Computed values

compound, symmetry, system, functional, result
DyP5, P21/m, "(10-2) surface, ending in half a plane of P over DyP2", r²SCAN, outward relaxation of surface P atoms relative to the slab center 0.02 Å
tetragonal Cs3CoBr5, "I4/mcm, #140", "(101) surface, outermost layer half a layer of Br, subsurface Br and Cs", r2SCAN+U+rVV10, outward relaxation of surface Br atoms relative to the slab center -0.17 Å
orthorhombic La2HfVN5, "Cmc21, #36", "(100) surface, outermost layer La2HfVN5, subsurface La2HfVN5", r²SCAN, outward relaxation of surface La atoms relative to the slab center -0.12 Å; outward relaxation of surface Hf atoms relative to the slab center -0.31 Å; outward relaxation of surface V atoms relative to the slab center -0.03 Å
tetragonal Zr4NbTe4, "I4/m, #87", "(110) surface, outermost layer Te, subsurface Zr", r²SCAN, outward relaxation of surface Te atoms relative to the slab center 0.00 Å
MnTiS4, P2/m, "(001) surface, ending in 2 S over MnTi", r2SCAN+rVV10, outward relaxation of surface S atoms relative to the slab center 0.00 Å
BiMg2VO6, Cmcm, "(010) surface, ending in half a plane of O over BiMg2", r²SCAN, outward relaxation of surface O atoms relative to the slab center 0.36 Å
tetragonal bismuth(V) fluoride, "I4/m, #87", "(100) surface, outermost layer F, subsurface F", r2SCAN+rVV10, outward relaxation of surface F atoms relative to the slab center -0.02 Å
tetragonal LaY4In5, "P4/mmm, #123", "(110) surface, outermost layer LaY4In5, subsurface LaY4In5", r²SCAN, outward relaxation of surface La atoms relative to the slab center 0.17 Å; outward relaxation of surface Y atoms relative to the slab center 0.09 Å
orthorhombic LaNiB3O7, "Cmme, #67", "(221) surface, outermost layer 2 O, subsurface B", r2SCAN+U, outward relaxation of surface O atoms relative to the slab center -0.07 Å
orthorhombic Co2(SeO3)F2, "Pnma, #62", "(011) surface, outermost layer O, subsurface Se", r2SCAN+U, outward relaxation of surface O atoms relative to the slab center -0.06 Å
A15 Mo3Pt, Pm-3n, "(110) surface, ending in half a plane of Pt over Mo", r²SCAN, outward relaxation of surface Pt atoms relative to the slab center -0.28 Å
K3BAs2, C2/c, "(11-1) surface, ending in K over As", r2SCAN+rVV10, outward relaxation of surface K atoms relative to the slab center -0.30 Å
BaSi2-type barium digermanide, -, "(100) surface, outermost layer Ba, subsurface Ge", r²SCAN, outward relaxation of surface Ba atoms relative to the slab center -0.22 Å
trigonal MgZnCoF6, "P-31c, #163", "(10-10) surface, outermost layer ZnCoF4, subsurface Mg2F4", r2SCAN+U, outward relaxation of surface F atoms relative to the slab center 0.05 Å; outward relaxation of surface Zn atoms relative to the slab center -0.15 Å; outward relaxation of surface Co atoms relative to the slab center -0.10 Å
tetragonal Mg2NiIr5B2, "P4/mbm, #127", "(110) surface, outermost layer half a layer of Ni, subsurface MgIr2", r²SCAN, outward relaxation of surface Ni atoms relative to the slab center -0.07 Å
monoclinic Ba2YCu5S6, "C2/m, #12", "(010) surface, outermost layer Ba2YCu5S6, subsurface Ba2YCu5S6", r²SCAN, outward relaxation of surface Ba atoms relative to the slab center 0.02 Å; outward relaxation of surface Y atoms relative to the slab center -0.34 Å
monoclinic Zn2Sn2Sb3As, "C2, #5", "(100) surface, outermost layer half a layer of Sb, subsurface ZnSn", r2SCAN+rVV10, outward relaxation of surface Sb atoms relative to the slab center 0.09 Å
CuAu-ordered GaAlAs2, P-4m2, "(001) surface, ending in half a plane of Ga over As", r²SCAN, outward relaxation of surface Ga atoms relative to the slab center -1.20 Å
orthorhombic Sr3Ag4In4, "Immm, #71", "(121) surface, outermost layer In, subsurface Ag", r²SCAN, outward relaxation of surface In atoms relative to the slab center -0.09 Å
tetragonal YCo2Ge2, "I4/mmm, #139", "(103) surface, outermost layer Co, subsurface Ge", r²SCAN, outward relaxation of surface Co atoms relative to the slab center -0.39 Å
Mn3Al5, I4/mmm, "(101) surface, ending in half a plane of Al over Al and Mn", r²SCAN, outward relaxation of surface Al atoms relative to the slab center -0.08 Å
monoclinic dibarium trisilicate, "P21, #4", "(100) surface, outermost layer O, subsurface Ba", r²SCAN, outward relaxation of surface O atoms relative to the slab center -0.10 Å
hexagonal Li2IrSi3, "P63/mmc, #194", "(0001) surface, outermost layer half a layer of Si, subsurface Li", r²SCAN, outward relaxation of surface Si atoms relative to the slab center -0.19 Å
monoclinic La3Ag4Si2, "C2/m, #12", "(31-3) surface, outermost layer La3Ag4Si2, subsurface La3Ag4Si2", r²SCAN, outward relaxation of surface Si atoms relative to the slab center -0.10 Å